DFT results

## Mo2O13P3 (Cc, no. 9)
r2SCAN+U results
effective density of states at the valence band edge at room temperature: 5.4e+20 per cm³
VB1–VB2 splitting in the spin channel of the VBM: 0.00 eV
energy offset to the valence-band maximum of the other spin channel: 1.05 eV

## V2MgO2F6 (P1, no. 1)
r2SCAN+U results
effective density of states at the valence band edge at room temperature: 1.4e+21 per cm³
VB1–VB2 splitting in the spin channel of the VBM: 0.12 eV
energy offset to the valence-band maximum of the other spin channel: 2.12 eV

## iron cobaltite (Imma, no. 74)
r2SCAN+U results
effective density of states at the valence band edge at room temperature: 4.3e+19 per cm³
VB1–VB2 splitting in the spin channel of the VBM: 0.38 eV
energy offset to the valence-band maximum of the other spin channel: 0.95 eV

## Pu2NpTl2S6 (C2/m, no. 12)
r2SCAN+rVV10 results
effective density of states at the valence band edge at room temperature: 1.5e+21 per cm³
VB1–VB2 splitting in the spin channel of the VBM: 0.01 eV
energy offset to the valence-band maximum of the other spin channel: 0.94 eV

## TiPb2KBr8 (P-1, no. 2)
r2SCAN+U+rVV10 results
effective density of states at the valence band edge at room temperature: 3.5e+20 per cm³
VB1–VB2 splitting in the spin channel of the VBM: 0.52 eV
energy offset to the valence-band maximum of the other spin channel: 0.58 eV

## IrNiNaO4 (Imma, no. 74)
r2SCAN+U results
effective density of states at the valence band edge at room temperature: 3.8e+20 per cm³
VB1–VB2 splitting in the spin channel of the VBM: 0.00 eV
energy offset to the valence-band maximum of the other spin channel: 0.05 eV

## VSe2O6 (P4cc, no. 103)
r2SCAN+U results
effective density of states at the valence band edge at room temperature: 1.3e+21 per cm³
VB1–VB2 splitting in the spin channel of the VBM: 0.00 eV
energy offset to the valence-band maximum of the other spin channel: 0.07 eV

## KPuO5P (C2/c, no. 15)
DFT-r2SCAN results
effective density of states at the valence band edge at room temperature: 9.6e+20 per cm³
VB1–VB2 splitting in the spin channel of the VBM: 0.18 eV
energy offset to the valence-band maximum of the other spin channel: 1.60 eV

## VCr2ZnO6 (P1, no. 1)
r2SCAN+U results
effective density of states at the valence band edge at room temperature: 4.7e+20 per cm³
VB1–VB2 splitting in the spin channel of the VBM: 0.51 eV
energy offset to the valence-band maximum of the other spin channel: 1.60 eV

## CrMn3O8 (R-3m, no. 166)
r2SCAN+U+rVV10 results
effective density of states at the valence band edge at room temperature: 3.6e+20 per cm³
VB1–VB2 splitting in the spin channel of the VBM: 0.05 eV
energy offset to the valence-band maximum of the other spin channel: 0.52 eV

## BaV8O16 (P-1)
r2SCAN+U results
effective density of states at the valence band edge at room temperature: 1.8e+20 per cm³
VB1–VB2 splitting in the spin channel of the VBM: 0.02 eV
energy offset to the valence-band maximum of the other spin channel: 2.16 eV

## Cr2MnSe2S2 (F-43m, no. 216)
DFT-r2SCAN results
effective density of states at the valence band edge at room temperature: 4e+20 per cm³
VB1–VB2 splitting in the spin channel of the VBM: 0.00 eV
energy offset to the valence-band maximum of the other spin channel: 0.39 eV

## FeMg2Na3O6 (C2/m, no. 12)
r2SCAN+U results
effective density of states at the valence band edge at room temperature: 2e+20 per cm³
VB1–VB2 splitting in the spin channel of the VBM: 0.00 eV
energy offset to the valence-band maximum of the other spin channel: 0.08 eV

## MnCsSbCl6 (P312, no. 149)
r2SCAN+U+rVV10 results
effective density of states at the valence band edge at room temperature: 1.8e+21 per cm³
VB1–VB2 splitting in the spin channel of the VBM: 0.21 eV
energy offset to the valence-band maximum of the other spin channel: 0.06 eV

## CrAl18Y9Ca3SiO48 (P1, no. 1)
r2SCAN+U results
effective density of states at the valence band edge at room temperature: 3.7e+20 per cm³
VB1–VB2 splitting in the spin channel of the VBM: 0.01 eV
energy offset to the valence-band maximum of the other spin channel: 0.01 eV

## Sn2MnF11 (C2, no. 5)
r2SCAN+U results
effective density of states at the valence band edge at room temperature: 6.9e+20 per cm³
VB1–VB2 splitting in the spin channel of the VBM: 0.07 eV
energy offset to the valence-band maximum of the other spin channel: 0.37 eV

## MnYbF6 (P-1, no. 2)
r2SCAN+U results
effective density of states at the valence band edge at room temperature: 7.3e+19 per cm³
VB1–VB2 splitting in the spin channel of the VBM: 0.50 eV
energy offset to the valence-band maximum of the other spin channel: 1.39 eV

## ReNiSrO6 (C2, no. 5)
r2SCAN+U results
effective density of states at the valence band edge at room temperature: 3.8e+20 per cm³
VB1–VB2 splitting in the spin channel of the VBM: 0.51 eV
energy offset to the valence-band maximum of the other spin channel: 0.33 eV

## NpCa2S4 (Pbam, no. 55)
DFT-r2SCAN results
effective density of states at the valence band edge at room temperature: 6.7e+19 per cm³
VB1–VB2 splitting in the spin channel of the VBM: 0.14 eV
energy offset to the valence-band maximum of the other spin channel: 0.86 eV

## U2CrNaO8 (Cmmm, no. 65)
r2SCAN+U results
effective density of states at the valence band edge at room temperature: 6.6e+19 per cm³
VB1–VB2 splitting in the spin channel of the VBM: 0.26 eV
energy offset to the valence-band maximum of the other spin channel: 0.44 eV

## Gd3Al4AmO12 (Pm)
DFT-r2SCAN results
effective density of states at the valence band edge at room temperature: 3.5e+20 per cm³
VB1–VB2 splitting in the spin channel of the VBM: 0.03 eV
energy offset to the valence-band maximum of the other spin channel: 2.05 eV

## WNaKBr6 (P-31c, no. 163)
r2SCAN+U+rVV10 results
effective density of states at the valence band edge at room temperature: 1.2e+20 per cm³
VB1–VB2 splitting in the spin channel of the VBM: 0.00 eV
energy offset to the valence-band maximum of the other spin channel: 0.62 eV

## V3SeCl7 (Cm, no. 8)
r2SCAN+U+rVV10 results
effective density of states at the valence band edge at room temperature: 3.1e+20 per cm³
VB1–VB2 splitting in the spin channel of the VBM: 0.00 eV

## Li2CrV(P2O7)2 (P1)
r2SCAN+U results
effective density of states at the valence band edge at room temperature: 7.7e+20 per cm³
VB1–VB2 splitting in the spin channel of the VBM: 0.15 eV
energy offset to the valence-band maximum of the other spin channel: 1.54 eV